When the (101) surface of tetragonal La₂Au₂Al (P4/mbm) (10.8 Å film) is calculated with GGA-PBEsol, the vacuum work function is 2.9 eV.

We ran r²SCAN+SOC on the (110) surface of Ti4Pt5Zn (P4/mmm) (7.9 Å film) and found that its vacuum work function is 4.3 eV.

When the (010) surface of Rh5Cu (C2/m) (5.6 Å film) is calculated with r²SCAN, the vacuum work function is 5.0 eV.

When the (100) surface of tetragonal TiVW (P4/nmm) (6.2 Å film) is calculated with r²SCAN, the vacuum work function is 3.7 eV.

We ran DFT-LDA on a (010) film of In₅P₄Sb (about 11 Å thick ({110} on the underlying cubic axes), with N for the outermost P) and found that its vacuum work function is 4.8 eV.

When the (001) surface of CrCu8 (I4/mmm) (7.3 Å film) is calculated with HSE, the vacuum work function is 4.2 eV.

We ran r²SCAN on the (112̄0) surface of rhombohedral Sc₄Pd₂NiZn (R3̄m) (11.5 Å film) and found that its vacuum work function is 3.5 eV.

When the (100) surface of monoclinic CoCu₄Al₅ (C2/m) (15.0 Å film) is calculated with r²SCAN+rVV10, the vacuum work function is 4.2 eV.

When the (11-20) surface of IrSb (P63/mmc) (12.0 Å film) is calculated with optB86b-vdW, the vacuum work function is 5.0 eV.

When a (10-10) film of FeGa2Al6 (about 12 Å thick (on the ordered crystal's own axes)) is calculated with SOGGA, the vacuum work function is 4.3 eV.

We ran r²SCAN on the (112̄0) surface of rhombohedral MgZr₃ (R3̄m) (12.7 Å film) and found that its vacuum work function is 3.3 eV.

We ran HSE03 on the (110) surface of tetragonal Ni₂CuAl₃ (P4/mmm) (4.1 Å film) and found that its vacuum work function is 4.8 eV.

When the (010) surface of monoclinic TiCoNi₄Al₄ (Cm) (8.1 Å film) is calculated with HSE, the vacuum work function is 4.8 eV.

When the (100) surface of FePtCu (Imm2) (5.4 Å film) is calculated with HSE, the vacuum work function is 4.5 eV.

When the (112̄0) surface of hexagonal Hf₂CSi (P6₃/mmc) (6.5 Å film) is calculated with DFT-LDA, the vacuum work function is 3.0 eV.

When the (110) surface of Ir2CuZn (P4mm) (7.7 Å film) is calculated with BEEF-vdW, the vacuum work function is 5.2 eV.